DFT results

LDA gives AgCd2AlTe4 in I-42m (remark: doubtful: it includes the strain energy of another functional's geometry) a formation energy of -0.29 eV atom⁻¹.